Calculated properties

1. ordered Sc0.5In0.25Ga0.25N (Pmmm, No. 47), neutral vacancy on the Sc sublattice (VSc), 32-atom cell, from the pure elements: DFT (r2SCAN) ΔEf 9.84 eV
2. La3Sb2S (P-3m1, No. 164), neutral antisite S on the Sb sublattice (SSb), 24-atom cell, from the pure elements: hybrid DFT (HSE06) (remark: doubtful: it includes the strain energy of another functional's geometry) ΔEf -1.28 eV
3. HfTi4C2N3 (R3m, No. 160), neutral vacancy on the Hf sublattice (VHf), 40-atom cell, from the pure elements: PET-OMat-S (machine-learned potential) ΔEf 4.74 eV
4. Li2RhGa (F-43m, No. 216), neutral antisite Rh on the Ga sublattice (RhGa), 32-atom cell, from the pure elements: SCAN+rVV10 (remark: doubtful: the cell isn't fully relaxed) ΔEf 1.89 eV
5. ordered Sc0.125In0.75Ga0.125N (Pm, No. 6), neutral antisite Ga on the In sublattice (GaIn) (site 5 of 6), 32-atom cell, from the pure elements: r2SCAN+D3(BJ) (remark: doubtful: it includes the strain energy of another functional's geometry) ΔEf -0.75 eV
6. Sc7P3 (P6_3mc, No. 186), neutral vacancy on the Sc sublattice (VSc) (site 1 of 3), 40-atom cell, Sc-rich: r2SCAN+rVV10 ΔEf 2.77 eV
7. NbV2C2 (R-3m), neutral C vacancy, 35-atom cell, from the pure elements: BEEF-vdW (remark: doubtful: it includes the strain energy of another functional's geometry) ΔEf 1.44 eV
8. LiBa3Ru2O9 (P-3m1, No. 164), neutral vacancy on the O sublattice (VO) (next to 2 Ru), 30-atom cell, from the pure elements: DFT (r2SCAN) ΔEf 2.95 eV
9. SrInP (P3m1), neutral Sr vacancy, 27-atom cell, from the pure elements: DFT (r2SCAN) (remark: doubtful) ΔEf 3.50 eV
10. SrMg2N2 (P4mm, No. 99), neutral interstitial Li (Li_{i}), 30-atom cell, from the pure elements: DFT (PBEsol) ΔEf 0.77 eV
11. Sc2PdCu (P4/mmm, No. 123), neutral antisite Sc on the Cu sublattice (ScCu), 32-atom cell, from the pure elements: DFT (PBEsol) ΔEf 1.56 eV
12. CsAgPbF6 (P312, No. 149), neutral interstitial Li (Li_{i}), 27-atom cell, from the pure elements: hybrid DFT (HSE06) ΔEf -2.94 eV
13. Nb2Ru3Ni3Al4 (P1, No. 1), neutral antisite Ni on the Ru sublattice (NiRu) (site 2 of 3), 36-atom cell, from the pure elements: PET-OMat-S (machine-learned potential) ΔEf 0.57 eV
14. Ag4Zn2Al (Cmmm), neutral Zn-on-Al antisite, 28-atom cell, from the pure elements: hybrid DFT (HSE06) (remark: doubtful: it includes the strain energy of another functional's geometry) ΔEf 0.12 eV
15. TiNb2WAl12 (Cmm2, No. 35), neutral interstitial H (H_{i}), 48-atom cell, from the pure elements: BEEF-vdW (remark: doubtful: it includes the strain energy of another functional's geometry) ΔEf 0.78 eV
16. Ca2CoNi3P4 (P-4m2, No. 115), neutral vacancy on the Ca sublattice (VCa), 40-atom cell, from the pure elements: SevenNet-0 (machine-learned potential) ΔEf 2.92 eV